Computed values

Calculations on monoclinic Ag₂ZnSiSe₄ in #7 with r2SCAN+rVV10 yield a calculated bandgap energy of 1.50 eV.
Calculations on AgScTe2 in P-3m1 with HSE06 yield a calculated bandgap energy of 0.85 eV.
With HSE06, we obtain for orthorhombic Ho₂TeSe₂ in #70 (remark: 4f levels left out) a calculated bandgap energy of 1.33 eV.
Calculations on stannite Cu2HgGeTe4 in I-42m with HSE06 yield a calculated bandgap energy of 0.37 eV.
With r²SCAN, we obtain for CeVN2 in Pmmn a calculated bandgap energy of 0.00 eV.
Calculations on orthorhombic Cs₂Zn₃GeSb₄ in #21 with r²SCAN yield a calculated bandgap energy of 0.00 eV.
With evGW0, we obtain for trigonal Mg₂Al₂Se₃S₂ in #164 a calculated bandgap energy of 3.33 eV.
With HSE06, we obtain for trigonal thallium tungstate (Tl₂WO₄) in #164 a calculated bandgap energy of 4.43 eV.